formula  symmetry  functional  result
YAu4Ag2  I4/mmm  PET-MAD-S 1.6 (machine-learned potential)  Hill shear modulus 25.31 GPa; Young's modulus E in the Hill approximation 70.47 GPa; elastic modulus C11 145.3 GPa; elastic modulus C12 99.85 GPa; elastic modulus C13 78.45 GPa; elastic modulus C33 177.4 GPa
AlO6Sr2Ti  Fm-3m, no. 225  MACE-MPA-0 (machine-learned potential)  Hill shear modulus 76.08 GPa; Young's modulus E in the Hill approximation 195.6 GPa; elastic modulus C11 259.5 GPa; elastic modulus C12 98.59 GPa; elastic modulus C44 73.29 GPa; Poisson's ratio (Hill) 0.286